Simulation summary

Pt3Al2 (10-11) surface (P6_3/mmc, #194), d_slab = 8.8 Å / hybrid DFT (HSE06) / work function: 4.82 eV
YB6 (Pm-3m, #221), yttrium-site bismuth, 1/8 substitution / MS-PBEl / density of states within about 0.4 eV of the Fermi level: 0.182 states/eV per atom